Calculated properties

Crystal; Space group; Case; Functional; Remark; Result; expt.
yttrium scandium aluminum nitride (YScAl₄N₆); #6; +2.4% [001] uniaxial strain, lateral dimensions fixed; PBEsol; -; "average nearest-neighbor distance 2.094 Å; shortest bond length from Al to its first coordination sphere 2.018 Å; distance from Al to its farthest first-shell neighbor 2.303 Å"; -
Ru₂O₂BrCl₃; #5; -; r2SCAN+rVV10; -; mean atomic volume 18.8 Å³ per atom; -
Ru-Ni-Cu-Al compound Ru₄NiCu₃Al₈; #38; -; optPBE-vdW; -; density of states within about 0.4 eV of the Fermi energy 0.356 states/eV per atom; -
Co3Pt3Cu; Cm; -; HSEsol; doubtful: the run may have ended in a false, metastable or unconverged electronic or spin state; magnetic moment 1.00 μB/atom; -
InAl₃BP₅; #160; -; PBEsol; -; "optical absorption threshold at 10 per micron 2.776 eV; reflectance R at λ = 589 nm 32.71 %; refractive index n (λ = 589 nm) 3.667; extinction coefficient k at 589 nm 0.137; refractive index n (λ = 193 nm) 1.322; extinction coefficient k at 193 nm 2.765"; -
CsSbTe₂; #160; -; r2SCAN; -; mean atomic volume 39.9 Å³ per atom; -
Hf₂ZrSe₄Te₂; #8; lattice parameters set to Hf₂TiSe₄Te₂ values; MS-B86bl; -; density of states within about 0.2 eV of the Fermi energy 0.173 states/eV per atom; -
akimotoite (magnesium metasilicate); -; -1.5% (112̄0) biaxial strain; HSE06+BSE; -; "reflectance R at λ = 589 nm 7.961 %; refractive index n (λ = 589 nm) 1.786; refractive index n (λ = 193 nm) 2.024; extinction coefficient k at 193 nm 0.000"; unstrained MgSiO3 (enstatite (orthorhombic)): refractive index = 1.65 (at 589 nm, single value)